{"formula": "F-covered bixbyite In2O3(111) with 3.4 F atoms per nm²", "case": "reaction In* + 3 F* + Al(CH3)3(g) → In vacancy + InF2(CH3)(g) + AlF(CH3)2(g) at a top In atom (originally bonded to 3 O and 3 F), simulation cell with a 1.78 nm² cross-section parallel to the surface", "xc": "r2SCAN+rVV10", "remark": "this method missed its lab check on which materials etch", "overall reaction energy per atom removed [eV]": 4.90}
{"formula": "bulk ZnO", "sg": "P63mc", "case": "etch reaction ZnO(s) + 2 HCl(g) + 2 CO(g) → ZnCl2(CO)2(g) + H2O(g)", "xc": "rev-vdW-DF2//r2SCAN+rVV10", "remark": "only r2SCAN+rVV10 has a lab check's verdict", "overall reaction energy per atom removed [eV]": -0.45}
{"formula": "HfF4(100) with one added HfF4 unit", "case": "reaction Hf* + 4 F* + PMe3(g) → HfF4(PMe3)(g) at the added Hf atom (originally bonded to 6 F), 1.52 nm² cell", "xc": "HSE06-D3(BJ)//r2SCAN+rVV10", "remark": "not checked against measurements", "overall reaction energy per atom removed [eV]": 0.72}
{"formula": "fluorinated α-Al2O3(0001), with 10.2 F per nm²", "case": "reaction Al* + 3 F* + 2 H(Me2amd)(g) → Al vacancy + AlF(Me2amd)2(g) + 2 HF(g) (Me2amd = N,N'-dimethylacetamidinate) at a top Al atom (originally bonded to 3 F and 3 O), in a rebuilt form of the surface, 1.37 nm² cell", "xc": "HSE06-D3(BJ)//r2SCAN+rVV10", "remark": "r2SCAN+rVV10 missed its lab check on which materials etch; the starting site has a lower form; the surface has many rebuilt forms, and lower ones may exist", "overall reaction energy per atom removed [eV]": 4.60}